Computed values

gaseous Ir(SiH3)(CO), name: carbonyl(silyl)iridium | binary-encounter-Bethe (BEB) theory on Hartree-Fock orbitals with an ωB97M-V threshold (remark: not checked against measurements; Hartree-Fock's electronic state may differ from DFT's) | peak total electron-impact ionization cross section 13.6 Å² | electron energy at the peak of the ionization cross section 71 eV